{"formula": "reaction Cu(hfac)(vtms)* → Cu(vtms)* + hfac* on Al-terminated θ-CuAl2(001) precovered with 15.9 Al per nm²", "case": "1.83 nm² cell, hfac: hexafluoroacetylacetonate, vtms: vinyltrimethylsilane, SiC5H12", "xc": "optB88-vdW//rev-vdW-DF2", "remark": "the same calculation in rev-vdW-DF2 missed its lab check on clean surfaces' barriers; the surface itself rearranges; a bond is so stretched that an adsorbate may be little more than its pieces; an adsorbed state may be short-lived; it may split as it lands; the saddle has no imaginary mode on a rigid slab", "activation barrier from the adsorbed reactant [eV]": 0.07}
{"formula": "MoCl2* → MoCl* + Cl* on the Si-terminated (10-11) surface of hexagonal MoSi2", "xc": "optB88-vdW//rev-vdW-DF2", "remark": "the same calculation in rev-vdW-DF2 missed its lab check; a bond is so stretched that an adsorbate may be little more than its pieces; the barrier may be too low, as DFT didn't follow the whole path; the barrier may be far too high, as the path may not begin at the reactant's lowest pose; the path may not begin at the reactant's pose", "activation barrier from the adsorbed reactant [eV]": 0.42}